DFT results

Task: estimate the r2SCAN + spin-orbit coupling result for conduction electrons in C$_4$H$_{12}$CaO$_{10}$ (P-1, triclinic) (remark: The electrons are so heavy that they may hop rather than move in bands, which the calculation assumes).
Answer: highest power factor over relaxation time (300 K) 5.3 ×10¹⁰ W/(m K² s), highest power factor over relaxation time (600 K) 7.6 ×10¹⁰ W/(m K² s) and highest power factor over relaxation time (900 K) 7.5 ×10¹⁰ W/(m K² s)

Q: What does HSE06 + spin-orbit coupling give for positive charge carriers (holes) in marcasite-type ruthenium diantimonide?
A: The highest power factor over relaxation time (300 K) is 25 ×10¹⁰ W/(m K² s), the highest power factor over relaxation time (600 K) is 80 ×10¹⁰ W/(m K² s) and the highest power factor over relaxation time (900 K) is 130 ×10¹⁰ W/(m K² s).

Task: estimate the r2SCAN + spin-orbit coupling result for positive charge carriers (holes) in AlGaSb$_2$ (R3m, rhombohedral) (remark: The undoped crystal's own electrons and holes change the coefficient by 10 μV/K or more up to 10¹⁸ per cm³ at 600 K and up to 10¹⁹ at 900 K, and the second set's often at heavier doping and lower temperature too. Those values hang on the gap, and on giving electrons and holes the same relaxation time. r2SCAN usually makes a gap too narrow. HSE06 gives these bands a gap of 0.81 eV).
Answer: highest power factor over relaxation time (300 K) 4.7 ×10¹⁰ W/(m K² s), highest power factor over relaxation time (600 K) 16 ×10¹⁰ W/(m K² s) and highest power factor over relaxation time (900 K) 33 ×10¹⁰ W/(m K² s)

Task: estimate the HSE06 + spin-orbit coupling result for holes in C2H5KN3O3PS2 (P-1) (remark: The holes are so heavy that they may hop rather than move in bands, which the calculation assumes).
Answer: highest power factor over relaxation time (300 K) 3.4 ×10¹⁰ W/(m K² s), highest power factor over relaxation time (600 K) 3.0 ×10¹⁰ W/(m K² s) and highest power factor over relaxation time (900 K) 2.6 ×10¹⁰ W/(m K² s)